Simulation summary

4H-silicon carbide, Ge-on-Si substitution complexed with an Al-on-Si substitution (GeSi–AlSi), on the hexagonal site of Si and the hexagonal site of Si, net spin 1 μB at charge 0 and 0 μB at charge -1 by HSE (remark: the pair isn't bound at some charges; such energies were too low in their lab check) -> vertical emission energy for radiative electron capture at charge state 0 2.77 eV, optical ionization energy (vertical) for hole detrapping from charge 0 0.37 eV